Simulation summary

lithium titanium vanadium nitride Li₂Ti₂VN₅ (Cc, #9)
functional: r2SCAN
volume: 10.6 Å³/atom

indium titanium nitride In₃Ti₂N₅ (P3, #143)
functional: r2SCAN
volume: 13.7 Å³/atom